Computed values

compound	symmetry	case	functional	remark	highest power factor over relaxation time (300 K) [×10¹⁰ W/(m K² s)]	highest power factor over relaxation time (600 K) [×10¹⁰ W/(m K² s)]	highest power factor over relaxation time (900 K) [×10¹⁰ W/(m K² s)]
As1 Ga1 In1 P1	#160	mobile holes (h⁺)	r²SCAN + spin-orbit coupling	The undoped crystal's own electrons and holes change the coefficient by 10 μV/K or more up to 10¹⁸ per cm³ at 600 K and up to 10¹⁹ at 900 K, and the second set's often at heavier doping and lower temperature too. Those values, of which some even have their sign reversed, hang on the gap, and on giving electrons and holes the same relaxation time. r2SCAN usually makes a gap too narrow. HSE06 gives these bands a gap of 0.61 eV	5.9	19	35
chalcopyrite BeSiP2	-	conduction electrons	HSE06 + spin-orbit coupling	-	11	29	57